First-principles data

Measurements on B6P (R-3m) find a formation enthalpy of -129.7 kJ/mol, or -0.19204 eV/atom (298 K, from white phosphorus; uncertainty up to 25 kcal/mol; assumed Debye temperature used, vapour equilibrium). When B<sub>6</sub>P (R-3m, #166) is calculated with r²SCAN, the formation energy per atom is -0.33 eV atom⁻¹.
When Cs<sub>2</sub>InBi (I4<sub>1</sub>cd, #110) is calculated with r2SCAN+rVV10, the bulk elastic modulus is 12 GPa.
When AuTe2Cl (Cmcm) is calculated with r2SCAN+rVV10, the bulk elastic modulus is 44 GPa.
We ran r²SCAN on Zr2TiMo4CrN3 (P4/mmm) and found that its modulus of rigidity is 138 GPa and its Young modulus is 347 GPa.
When the (221) surface of Ti3NbFe8Sn4 (Pm-3m) is calculated with r²SCAN, the γ<sub>surf</sub> is 1.88 J m-2.
We ran r2SCAN+DMFT at 600 K with J = 0.95 eV and a fixed double counting, paramagnetic on AcFe<sub>2</sub>Ge<sub>2</sub> (I4/mmm, #139) (j: 0.95, double counting: fixed, bands: r2scan, kelvin: 600) and found that its energy gap from paramagnetic DMFT is 0.0 eV, its largest long-lived local moment of the paramagnet along a single axis from dynamical mean-field theory is 1.40 μB and its largest DMFT instantaneous on-site magnetic moment (z component) is 2.23 μB.
When MnSc<sub>2</sub>HfSe<sub>6</sub> (Fdd2, #43) is calculated with r2SCAN+rVV10, the maximum local moment m<sub>max</sub> is 4.37 μB, the net magnetization is 0.00 T and the FM stabilisation energy against the most favourable competing order is -4.7 meV per magnetic atom.
We ran r²SCAN on MgBe2AlP3 (P63) and found that its V/N is 16.2 Å³/atom.
When Ta2W2O9 (C2/m) is calculated with r2SCAN+U, the net spin moment is 0.00 μB/atom.
When Sc3Zr2Co4Pd6Al5 (I-4m2) (double counting: fixed, bands: r2scan, kelvin: 600) is calculated with r2SCAN+DMFT at 600 K with a fixed double counting, paramagnetic, the energy gap from paramagnetic DMFT is 0.0 eV, the largest long-lived local moment of the paramagnet along a single axis from dynamical mean-field theory is 0.60 μB and the largest DMFT instantaneous on-site magnetic moment (z component) is 1.46 μB.
When ScAsO<sub>4</sub> (P2/c, #13) is calculated with r²SCAN, the bulk elastic modulus is 194 GPa.
We ran HSE06 on CsMn<sub>2</sub>TeF<sub>3</sub> (I-4m2, #119) and found that its calculated E<sub>g</sub> (direct) is 3.81 eV.